Calculated properties

[PBEsol+DMFT] Ti3TaMoAl (space group I4/mmm): largest long-lived d-shell local moment in the paramagnetic state = 0.152 μ_B, largest instantaneous d-shell moment m_inst = 1.776 μ_B, effective mass enhancement = 1.120
[PBEsol+DMFT] Mo-Zn compound Mo2Zn (space group P-3m1): largest long-lived d-shell local moment in the paramagnetic state = 0.008 μ_B, largest instantaneous d-shell moment m_inst = 1.743 μ_B, effective mass enhancement = 1.101